When a (11-20) slab of TiSe in P-6m2, #187 (8.4 Å thick film) is calculated with DFT-r2SCAN, the mean distance to the nearest neighbour is 2.547 Å, the distance between the film's outermost nuclei is 7.438 Å and the shortest distance between two atoms is 2.515 Å.

We ran DFT-HSE06 on Hg2GeSiP4 in I-4, #82 and found that its elastic constant C44 is 59.18 GPa, its Poisson's ratio (Hill average) is 0.259, its longitudinal speed of sound in a polycrystal is 4.815 km/s, its transverse speed of sound in a polycrystal is 2.745 km/s and its elastic Debye temperature is 325.7 K.

We ran DFT-HSE06 on a (1 1 0) slab of MnNi2Zn in Fm-3m, #225 (4.0 Å thick film) (remark: doubtful) and found that its spin polarisation near the Fermi level is -5.11 %.

When a (11-20) film of BaLaPd2Ga2 (roughly 9 Å in thickness, outermost Ga sites occupied by Al) is calculated with DFT-r2SCAN, the work function is 2.86 eV.

When Sc5Si3 in P6_3/mcm, #193 is calculated with HSEsol, the density of states within about 0.4 eV of the Fermi level is 0.427 states/eV per atom.

We ran DFT-r2SCAN on In replacing Ge (site 1 of 6) in Ge3Si in R3m, #160 (1 out of 24) (remark: doubtful) and found that its net spin moment of the cell is 0.481 μB and its largest spin moment on one atom is 0.046 μB.

We ran PBEsol+DMFT on FeB in P-6m2, #187 and found that its largest lasting moment of a d shell in the paramagnet is 0.184 μB, its largest instantaneous moment of a d shell is 1.638 μB and its mass enhancement of the quasiparticles is 1.393.

We ran DFT-PBEsol on a (1 1 0) slab of VPdAu in I4mm, #107 (13.6 Å thick film) (remark: doubtful) and found that its density of states within about 0.2 eV of the Fermi level is 0.918 states/eV per atom, its spin polarisation near the Fermi level is 6.99 % and its largest spin moment on one atom is 1.585 μB.

We ran PET-OMat-S (machine-learned potential) on Ni substituting for Pt in MgPt2Ga in P4/mmm (1 in 16) and found that its substitution energy is 0.85 eV.

When Sc2Ge in P4/nmm, #129 is calculated with r²SCAN+rVV10, the volume is 20.4 Å³/atom.

When D03 Mg3Pr is calculated with DFT-PBEsol, the largest spin moment on one atom is 2.106 μB.

When Cu replacing Rh (site 1 of 4) in Mg2Rh9Zn in P4/mmm, #123 (1 out of 36) is calculated with DFT-r2SCAN, the lattice constant a is 3.838 Å, the lattice constant c is 11.39 Å, the mean distance from the doped site to its 12 nearest neighbours is 2.660 Å and the change in volume per atom is -0.272 %.

We ran r²SCAN+D3(BJ)-ATM on a (1 0 0) slab of SnTe5 in P2/m, #10 (16.4 Å thick film) and found that its work function is 5.22 eV.

When Hf2NbGa in P4/mmm, #123 is calculated with DFT-PBEsol (remark: without LO-TO splitting), the highest zone-center phonon frequency is 184 cm-1.

When a neutral Mg-on-Zn antisite defect in SrMg8Zn4 in C2/m, #12 (pure-element reservoirs, 26-atom supercell) is calculated with PET-OMAD-S (machine-learned potential), the formation energy is 0.34 eV.

We ran DFT (LDA) on a (1 1 0) slab of NbN in I4_1md, #109 (7.1 Å thick film) (remark: doubtful: it includes the strain energy of another functional's geometry) and found that its surface energy is 3.38 J/m2.

When Ca2Ni in Pnma is calculated with DFT-HSE06, the density of states within about 0.4 eV of the Fermi level is 0.568 states/eV per atom.

We ran DFT-HSE06 on a (1 0 0) slab of ZrRuAl in Cmcm, #63 (4.1 Å thick film) (remark: doubtful: it includes the strain energy of another functional's geometry) and found that its surface energy is 2.12 J/m2.

We ran OFR2 on Sn substituting for Sb (next to 2 Nb and 8 Ti) in Ti8Nb2CrSb5 in C2 (1 in 10) (remark: doubtful: it includes the strain energy of another functional's geometry) and found that its substitution energy is 0.51 eV.

When Zr2TiSn2Se10 in C2/m, #12 is calculated with r²SCAN+D3(BJ), the formation energy is -1.04 eV/atom.

We ran DFT-r2SCAN on MnFe2CoNi2 in P4/mmm, #123 and found that its net magnetic moment is 1.95 μB/atom.

We ran DFT-r2SCAN on Zn replacing B (site 1 of 6) in B8N3P4As in Pmm2, #25 (6.25% Zn-doped) (remark: doubtful) and found that its net spin moment of the cell is 0.333 μB and its largest spin moment on one atom is 0.035 μB.

We ran HSEsol on Ba2Ag4BiAs3 in P-4m2, #115 (remark: doubtful) and found that its density of states within about 0.4 eV of the Fermi level is 0.229 states/eV per atom.

We ran revTPSS on C replacing O in Ag5Pb2O6 in P-31m, #162 (1 out of 12) (remark: doubtful: it includes the strain energy of another functional's geometry) and found that its substitution energy is 4.79 eV.

When Re substituting for Co in hcp Co in P63/mmc (1 in 36) is calculated with MACE-MPA-0 (machine-learned potential), the substitution energy is 0.40 eV.

We ran DFT-r2SCAN on Au replacing Cu in Ti3Co2Cu3 in P-62m, #189 (1 out of 9) and found that its lattice constant a is 6.580 Å, its lattice constant c is 2.857 Å, its mean distance from the doped site to its 12 nearest neighbours is 2.767 Å and its change in volume per atom is 1.407 %.

When a (1 0 0) slab of Tc2P3 in C2/m, #12 (5.1 Å thick film) is calculated with MACE-MPA-0 (machine-learned potential), the surface energy is 0.94 J/m2.

We ran PET-OMat-S (machine-learned potential) on Au substituting for Zn (next to 4 Ca and 4 Sr) in SrCa3Zn2 in P4mm (1 in 8) and found that its substitution energy is -1.18 eV.

We ran DFT-r2SCAN on Si substituting for Ge (4-fold site) in LiLaGe2 in Pnma (1 in 16) and found that its density of states within about 0.4 eV of the Fermi level is 0.255 states/eV per atom.

When Cl substituting for F in PdPbF6 in R-3 (1 in 24) is calculated with DFT-r2SCAN, the computed widest gap near the Fermi level is 1.801 eV and the computed gap between filled and empty levels is 1.801 eV.

When Hf3Zn3N in Fd-3m, #227 is calculated with r²SCAN+D3(BJ), the density of states within about 0.4 eV of the Fermi level is 0.551 states/eV per atom.

We ran DFT-r2SCAN on a (1 1 0) slab of Pd5Sn in Cmme, #67 (9.1 Å thick film) and found that its surface energy is 1.34 J/m2.